[r²SCAN] tetragonal CaB2C2 in I4/mcm, tetragonal (remark: without LO-TO splitting): highest zone-center phonon = 1297 cm⁻¹
[LDA] monoclinic HgZn2Se2Te in Cm, monoclinic: shear modulus (Hill average) = 20.67 GPa, Young's modulus (Hill average) = 55.42 GPa, Poisson's ratio (Hill average) = 0.341, longitudinal speed of sound in a polycrystal = 3.581 km/s, transverse speed of sound in a polycrystal = 1.760 km/s, elastic Debye temperature = 199.7 K
[r²SCAN] cubic YK2O6I in Fm-3m, cubic: lowest optical phonon at the zone centre (negative if imaginary) = 107.0 cm⁻¹, mean electronic relative permittivity = 3.416, long-wavelength refractive index (mean over directions) = 1.848, birefringence (extraordinary less ordinary index) = 0.000
[PET-OMAD-S (machine-learned potential)] tetragonal InCu2Ni in P4/mmm, tetragonal: volume = 13.2 Å³ per atom